Computed values

cubic Sm3GaC (Pm-3m) was studied in r2SCAN (remark: 4f moments left out), where its net spin moment equals 0.00 μB/atom.

triclinic Hf7WO16 (P1) was studied in r2SCAN, where its net spin moment equals 0.00 μB/atom.

cubic Y16Zn7CrS32 (P-43m) was studied in r²SCANh (remark: the magnetic order is undecided), where its net spin moment equals 0.07 μB/atom.

Within r²SCAN+rVV10, tetragonal Tl4PbTe3 (I4/mcm) is found to have a net spin moment of 0.00 μB/atom.

Within r²SCAN+D4, rhombohedral Bi3Se4 (R-3m) is found to have a net spin moment of 0.00 μB/atom.

Within r2SCAN, hexagonal YZrNi8B2 (P6/mmm) is found to have a net spin moment of 0.00 μB/atom.

Within HSE06, orthorhombic Sr8Cu16O15S (Fmm2) is found to have a net spin moment of 0.00 μB/atom.

monoclinic NbB3 (C2/c) was studied in PBEsol, where its net spin moment equals 0.00 μB/atom.